Computed values

Crystal, Symmetry, System, Functional, Remark, Result
PbS3Sn4Te2, #160, "(11-20) face, film 4.3 angstroms in thickness", PW91, -, computed bandgap energy 1.3 eV
Cd2HgSTe2, #44, -, LDA, doubtful: it includes the strain energy of another functional's geometry, E_form -0.3 eV atom⁻¹
In4GaSb2P3, Cm, -, GGA-PBEsol, -, average distance d_avg from P to the 4 nearest atoms 2.535 Å; average distance d_avg from Sb to the 4 nearest atoms 2.757 Å
CHf2N, #164, "(10-10) face, film 10.9 angstroms in thickness", LDA, -, mean nearest-neighbour (NN) spacing 2.212 Å; film thickness t from the outermost nuclear positions 9.548 Å; minimum nearest-neighbour distance 2.154 Å
CaCdBi4O12, Pm, "neutral O vacancy (site 6 of 8), 36-atom cell, from the pure elements", MACE-MPA-0 (machine-learned potential), -, formation energy 0.9 eV
Nb, #229, "(0 0 1) face, film 16.5 angstroms in thickness", revPBE, -, density of states N(E) averaged over approximately EF ± 0.2 eV 1.302 states/eV per atom
Ge2Si2TiZr, #3, -, MACE-MPA-0 (machine-learned potential), -, isotropic shear modulus μ (Hill approximation) 83.06 GPa; polycrystalline Young's modulus (Hill) 205.2 GPa; Poisson's ratio (Hill) 0.235
B1 NSc, -, "neutral N monovacancy, supercell of 32 atoms, under nitrogen-rich conditions", GGA-PBEsol, -, formation energy 3.6 eV
N3Sc2V, #164, "(10-10) face, film 7.9 angstroms in thickness", RPBE, doubtful: it includes the strain energy of another functional's geometry, surface formation energy 2.3 J/m²
AgBi2IrLu2, #160, "neutral Lu-on-Ag antisite defect, simulation box of 24 atoms", r2SCAN+rVV10, "doubtful: the average over energy may be far from the value at the Fermi level itself, and can even change the other way", density of states N(E) averaged over approximately EF ± 0.4 eV 0.227 states/eV per atom
GeS2Se6Sn3, -, two-dimensional structure, PBEsol+D3, doubtful: it includes the strain energy of another functional's geometry, E_mix (reference: Sn2SSe3 and Ge2SSe3 sheets of the same type) 10.31 meV atom⁻¹
Ag2O2Pd, #71, "(0 1 0) face, film 6.8 angstroms in thickness", r²SCAN, -, surface formation energy 0.9 J/m²
Cl8HfZr, #3, -, PBE+D3(BJ), doubtful, me* 6.99 m_e
ε-AuSn2, -, "neutral Sn monovacancy (site 1 of 2), supercell of 24 atoms, under tin-rich conditions", GGA-PBEsol, -, formation energy 1.2 eV
Al2CoCu, #123, "(1 1 0) face, film 6.1 angstroms in thickness", r²SCAN, -, density of states N(E) averaged over approximately EF ± 0.2 eV 0.397 states/eV per atom; spin polarization near EF 2.08 %
MgZn4SSe4, R3m, -, LDA, -, me* 0.10 m_e